Simulation summary

The (100) surface of Zn2GaPN4 in P21 was studied in r²SCAN, where its surface energy per unit area equals 1.54 J/m^2.
Within r²SCAN, CaZr(BO3)2 in R-3 is found to have a net magnetic moment μ of 0.00 μ_B/atom.
Au3LuO6 in P3_121 was studied in r²SCAN, where its volume per atom equals 13.8 A^3/atom.
Within r2SCAN+rVV10, SnGaIn3Se3S in Pa-3 is found to have a crystal density of 5.45 g cm⁻³, a ΔE vs. competing phases of 14 meV per atom and a cohesion energy of 3.44 eV/atom.
Within r2SCAN+rVV10, Zr4Sc5N10 in C2/m is found to have a net magnetic moment μ of 0.00 μ_B/atom.
SnAl2MgN4 in I-4 was studied in r²SCAN, where its crystal density equals 4.38 g cm⁻³, its ΔE vs. competing phases equals 38 meV per atom and its cohesion energy equals 4.94 eV/atom.
Sn2RuSc3Ca2 in P4/mmm was studied in r²SCAN, where its E_form equals -0.70 eV/atom.
Within r2SCAN+rVV10, chalcopyrite copper aluminum sulfide is found to have a bulk modulus B0 of 91 GPa. Measurements on it find a bulk modulus of 94 GPa (chalcopyrite).